{"compound": "Ge-O bond breaking by H₂SO₄(aq) in GeO₂ modeled as a Ge(OH)₃-OGe(OH)₃ cluster", "system": "3 additional explicit water molecules, 1 M preassociated etchant, alternative associative pathway, not the lowest path found", "method": "r2SCAN-D4/SMD//B3LYP-D4", "remark": "this method missed its lab check", "effective activation Gibbs energy at 25 °C (maximum rise above the lowest preceding minimum, reactants included) [kJ mol⁻¹]": 28.3}
{"compound": "Si₂N₂O on (001) silicon", "system": "Si dangling bond (backed by three Si, a centre of the Pb family) near the interface, 0.8 Å into the Si from interface 1, total charge 0, reaction: Si• + H2O → Si-OH + H", "method": "HSE06", "remark": "one path at one site in one model; the bonds that change differ from those named; the released atom ends up bonded, not free; not checked against measurements", "apparent reaction barrier measured from the isolated neutral dangling bond and gaseous H₂O [eV]": 1.23}
{"compound": "the gas-phase reaction [ZnH(OMe)]2 → 2 ZnH(OMe)", "method": "a collision-limit estimate on ωB97M(2)//PBE0-D3(BJ)", "remark": "not checked against measurements", "common logarithm of an upper bound on the high-pressure-limit rate constant in s⁻¹ at 200 °C": -1.4, "common logarithm of an upper bound on the high-pressure-limit rate constant in s⁻¹ at 300 °C": 1.8, "common logarithm of an upper bound on the high-pressure-limit rate constant in s⁻¹ at 400 °C": 4.1}
{"compound": "elementary step Rh(CH₂CCH₂)(CO)₂* → Rh(CO)₂* + CH₂CCH₂* on Si-terminated RhSi(011) in the MnP structure (b < a < c setting)", "method": "harmonic transition-state theory on r2SCAN+rVV10//rev-vdW-DF2", "remark": "the same calculation in rev-vdW-DF2 missed its lab check on barriers", "log10 of the forward rate constant in s⁻¹ at 200 °C": 3.0, "log10 of the forward rate constant in s⁻¹ at 300 °C": 4.8, "log10 of the forward rate constant in s⁻¹ at 400 °C": 6.2, "lg(k_rev/s⁻¹) at 300 °C, site-normalised, unit coverages": 5.0}
{"compound": "amorphous InGaZnO₄ quenched at 3 K/ps", "system": "O atom (of a hydroxyl; neighbours In at 2.19 Å (which has 6 O), In at 2.21 Å (6 O), In at 2.26 Å (6 O); H at 1.021 Å; 1.02 Å from the defect) at interstitial H (charge +1; as a hydroxyl; nearest metals Ga at 2.5 Å, Ga at 2.6 Å, In at 2.6 Å, In at 2.7 Å and In at 2.7 Å)", "method": "r2SCAN with a full core hole", "remark": "such values missed their lab check; a learned potential made the glass", "O K-edge XAS onset shift vs. the same atom in the defect-free structure [eV]": 1.51, "O K-edge absorption centroid shift relative to the same atom without the defect [eV]": 1.25}
{"compound": "Al2O3 on GaN(0001)", "system": "Al atom (bonded to 1 H at 1.80 Å and 5 O at 1.87 to 2.03 Å; bonded to the added H; 4.2 Å into the amorphous Al2O3 from the interface at the N face (000-1) of GaN) at interstitial H (charge -1; 5.0 Å into the amorphous Al2O3 from the interface at the N face (000-1) of GaN) in a stack", "method": "HSE06 ΔSCF", "remark": "atoms' shifts narrowly missed their lab check; one small model of the interface; the glass has partly ordered; the frozen core made Al's shifts 12% off in test molecules", "aluminum 2p binding energy minus its average over the interior of the amorphous Al₂O₃ lacking the defect [eV]": -0.25}
{"compound": "β-Si₃N₄", "system": "C–C complex (C_{Si}–C_{Si}), charge -1, spin 1/2, about C1 symmetry, nucleus: Si with 4 N at 1.73 to 1.78 Å, 2.99 Å from the atom with the most spin", "method": "HSE06", "remark": "this charge is never the stable one; the isotropic part lacks core polarization", "Si-29 contact hyperfine constant [MHz]": -41.1, "b(²⁹Si) (A∥ = a + 2b) [MHz]": -2.69}
{"compound": "gas-phase reaction HfI4 → HfI3 + I", "method": "a collision-limit estimate on CCSD(T)//PBE0-D3(BJ) with Lindemann falloff", "remark": "not checked against measurements", "log10(k_max / s⁻¹) at 300 °C in 100 Pa N₂, with k_max an upper bound on the rate constant": -15.9}
{"compound": "Al₂O₃/In₀.₅Ga₀.₅As(110)", "system": "Al atom (bonded to 4 O at 1.69 to 1.90 Å; 6.0 Å into the amorphous Al2O3 from the interface) in a stack", "method": "HSE06", "remark": "one small model of the interface; the alloy is an ordered stand-in", "ground-state IAO charge of Al [e]": 1.34}
{"compound": "Ru(0001), with a full layer of H in fcc hollows", "system": "F atom (in C4HF6; bonded to C; F-C 1.31 Å; one of 2 alike) of reacted hexafluorobutadiene (turned into C4HF6 (with H from the slab, on Ru)), coverage 0.99 per nm²", "method": "PBEsol ΔSCF on r2SCAN+rVV10 geometries", "remark": "not checked against measurements; other products may be lower", "F 1s BE shift (adsorbate-free surface's work function added, ref. C-bound F in C₄F₆ gas, 1.31 Å from its non-H neighbor) [eV]": -2.12}
{"compound": "OH-terminated amorphous SiO₂ (4.1 OH nm⁻²)", "system": "reaction O-H* + MoCl5 → O-MoCl4* + HCl at a full inhibitor layer of acetic acid (bound by AcOH + OH* → C2H3O2* + H2O; 3.4 per nm²), less one molecule per cell,, at a gas pressure of 10 Pa, in a 1.45 nm² simulation cell", "method": "transition-state theory on optB88-vdW//r2SCAN+rVV10", "remark": "not checked against measurements; one patch of a glass that a learned potential made; the slab has a lower form; with estimated vibrations", "log10 of the site-normalised net rate (s⁻¹) at 250 °C, parallel reactions not considered": -0.5, "log10 of the site-normalised net rate (s⁻¹) at 400 °C, parallel reactions not considered": -0.6, "log10 of the site-normalised net rate (s⁻¹) at 550 °C, parallel reactions not considered": -0.6}
{"compound": "AlH₂(CH₃) on Al/Co-terminated CoAl(110)", "method": "r2SCAN+rVV10//rev-vdW-DF2", "remark": "the same calculation in rev-vdW-DF2 missed its lab check; the slab's lower magnetic state isn't used", "adsorbate binding energy (negative = attractive) [eV]": -4.22, "E_form (ref. Al(s), CH₄(g), H₂(g)) [eV]": -2.47}
{"compound": "an isolated pair of neutral Li and Se atoms", "system": "lowest electronic state found, relative to the separate atoms", "method": "scalar-relativistic LDA", "remark": "not checked against measurements", "interaction energy ΔE_int at 0.35 Å [eV]": 600.3, "interaction energy ΔE_int at 0.4 Å [eV]": 440.0, "interaction energy ΔE_int at 0.45 Å [eV]": 328.3, "interaction energy ΔE_int at 0.5 Å [eV]": 246.3, "interaction energy ΔE_int at 0.6 Å [eV]": 140.5, "interaction energy ΔE_int at 0.7 Å [eV]": 82.85}
{"compound": "vacuum-separated HfO₂ (110) slab containing 8 cation layers and constructed from the monoclinic structure (space group P21/c)", "system": "double-sided H₂O adsorption, 1 per side per 38 Å² cell", "method": "r2SCAN+rVV10", "remark": "not checked against measurements; sensitive to the arrangement of H; the k-mesh can miss a band edge", "mean IE of the two faces [eV]": 6.81, "mean electron affinity of the two faces [eV]": 2.23, "calculated bandgap energy (counting any surface states) [eV]": 4.59}
{"compound": "splitting of a free TiCl₂I molecule into neutral TiCl₂ and I fragments", "method": "ωB97M-V//ωB97X-D3(BJ)", "remark": "not checked against measurements", "ΔE_diss(0 K) [eV]": 2.80}
{"compound": "amorphous Al2O3 with 7.2 F per nm²", "system": "surface Al atom (bonded to F and 4 O, and to F of the adsorbate; 3.4 Å below the adsorbate-free surface's top heavy atom) beside reacted SiF4 (split into F3Si (on Al, F and O) and F (on Al)), coverage 0.90 per nm²", "method": "r2SCAN+rVV10", "remark": "one small patch, and a learned potential made the glass; the surface is metastable, as it has a lower form; other products may be lower", "aluminum–fluorine bond length [Å]": 1.77, "distance from Al to its nearest bonded O neighbour [Å]": 1.81, "length of the longest aluminum–oxygen bond [Å]": 1.99, "substrate–adsorbate bond distance d(Al–F) [Å]": 2.07}
{"compound": "*CH₃NH₂ → *CH₃ + *NH₂ on the Si-terminated (101̄2) facet of TaSi₂", "method": "r2SCAN+rVV10//rev-vdW-DF2", "remark": "not checked against measurements", "reaction energy with each species adsorbed separately [eV]": -1.46}
{"compound": "amorphous In-Ga-Zn oxide (In:Ga:Zn = 1:2:1)", "system": "O atom (bonded to 1 In, 2 Ga and 1 Zn; 2.62 Å from the defect) at an O vacancy holding two H (charge +2; as one H on metal and a hydroxyl; the missing O was bonded to 2 In, 1 Ga and 1 Zn; nearest metals Zn at 2.0 Å, Ga at 2.1 Å, In at 2.5 Å, In at 2.9 Å and Ga at 3.2 Å)", "method": "LAK on r2SCAN geometries", "remark": "such values missed their lab check; a learned potential made the glass", "¹⁷O NMR quadrupolar coupling parameter C_Q [MHz]": 2.83}
{"compound": "gas-phase dissociative electron attachment e⁻ + GaMe2(NMe3) → GaMe2⁻ + NMe3", "method": "ωB97M-V//ωB97X-D3(BJ)", "remark": "not checked against measurements", "thermochemical threshold at 0 K [eV]": -0.25}
{"compound": "an extra Al atom in amorphous Ta2O5", "system": "Fermi level at mid-gap", "method": "r2SCAN+rVV10 on r2SCAN geometries", "remark": "not checked against measurements; a learned potential made the glass", "preferred charge state [e]": 3}
{"compound": "gas-phase reaction SiEtCl3 → SiEtCl2 + Cl", "method": "PBE0-D3(BJ)", "Si-Cl bond length to the leaving ligand in the reactant [Å]": 2.042, "sum of Wiberg-Mayer bond orders to the leaving ligand": 0.89, "relaxed force constant of the bond that breaks [N/m]": 283, "Bader charge of the leaving ligand in the reactant [e]": -0.76, "unrelaxed electronic dissociation energy [kJ mol⁻¹]": 465}
{"compound": "Si", "space_group": "Fd-3m", "system": "cleavage through a sheet of Be on Si sites in the (111) plane, 1.95 Be per nm² or 1 per 4 primitive cells of the plane, neutral cell, cut between atomic planes 2.36 Å apart", "method": "r2SCAN", "decohesion stress at 0.25 Å opening without atomic relaxation [GPa]": 15.9, "decohesion stress at 0.45 Å opening without atomic relaxation [GPa]": 20.0, "decohesion stress at 0.58 Å opening without atomic relaxation [GPa]": 20.6, "decohesion stress at 0.65 Å opening without atomic relaxation [GPa]": 20.5, "decohesion stress at 0.9 Å opening without atomic relaxation [GPa]": 18.7, "decohesion stress at 1.4 Å opening without atomic relaxation [GPa]": 12.3}
{"compound": "clean (110) facet of Mo", "system": "reaction [C4H7O]* + Ru(EtCp)2 → EtCp* + [C4H7O]Ru(EtCp)* (Ru(EtCp)2 = bis(ethylcyclopentadienyl)ruthenium) at a full inhibitor layer of butanal (bound by butanal → C4H7O* + ½ H2; 5.9 per nm²), at a gas pressure of 10 Pa, in a 1.54 nm² simulation cell", "method": "transition-state theory on optB88-vdW//r2SCAN+rVV10", "remark": "not checked against measurements; from a constrained structure, not a true saddle; the final products' energy is unknown; with estimated vibrations", "log10 of the site-normalised net rate (s⁻¹) at 150 °C, parallel reactions not considered": -91.6, "log10 of the site-normalised net rate (s⁻¹) at 250 °C, parallel reactions not considered": -74.4, "log10 of the site-normalised net rate (s⁻¹) at 350 °C, parallel reactions not considered": -62.6}
{"compound": "bare C54-TiSi₂(001) surface relative to amorphous SiO₂ (OH density 4.1 nm⁻²)", "system": "initial uptake of bis(cyclopentadienyl)dihydridomolybdenum with no inhibitor, under 10 Pa of precursor", "method": "transition-state theory on rev-vdW-DF2//r2SCAN+rVV10 (no better than guessing on published processes)", "remark": "this method missed its lab check on sticking probabilities; first steps on ideal surfaces, not a film's selectivity; one patch of a glass that a learned potential made; the slab has a lower form; this approach missed its lab check on selectivity; uptake on SiO2 may be too high; uptake on TiSi2(001) may be too high", "decades of uptake selectivity, TiSi₂(001) over SiO₂, at 350 °C": 6.5}